At the RPBE on r2SCAN geometries level, a primary O recoil in ZnGaInO4 (layered, ordered Ga/Zn sites, lattice constants b < a < c, 2 Ga + 2 Zn neighbours, 182 atoms, T = 0 K, PKA direction [0.39 -1 -0.17], 62° from the nearest bond direction, impact parameter 0.5 Å on the O atom 4.2 Å along the path, single run with E_PKA = 14.3 eV) (remark: not checked against measurements; may be off, as a trajectory didn't conserve energy well; may depend on the k-points and the cell's size) shows a trajectory maximum of E_pot − E_pot(perfect crystal) of 10.82 eV. According to r2SCAN meta-GGA, a primary B recoil in BN (h-BN structure, bonded to 3 N, 192-atom cell, 0 K, r2SCAN+rVV10 lattice parameters, PKA direction [-1 0.31 0.69 0.57] in four-index notation, 47° off-bond, 0.8 Å impact parameter on the N atom 4.0 Å ahead, individual trajectory, recoil energy 42.8 eV) (remark: not checked against measurements) has a trajectory maximum of E_pot − E_pot(perfect crystal) of 34.73 eV. According to HSE06 on r2SCAN geometries, a primary As recoil in ordered In0.5Ga0.5As (CuAu-ordered zinc blende, struck atom bonded to 2 Ga and 2 In, 144-atom supercell at 0 K, kick about 3° off [1-11] and 5° off the nearest bond, aimed 0.2 Å wide of the Ga atom 2.5 Å ahead, single trajectory following a 9.95 eV recoil) (remark: not checked against measurements) has a trajectory maximum of E_pot − E_pot(perfect crystal) of 8.18 eV. According to PBEsol on r2SCAN geometries, a primary S recoil in MoS2 (2H, bonded to 3 Mo, 150 atoms at 0 K, r2SCAN+rVV10 lattice, kick [-0.11 -0.89 1 -0.55], 104° off bond, 1.1 Å impact parameter with the S atom 4.7 Å ahead, one run after a 14.3 eV kick) (remark: not checked against measurements) has a trajectory maximum of E_pot − E_pot(perfect crystal) of 10.47 eV.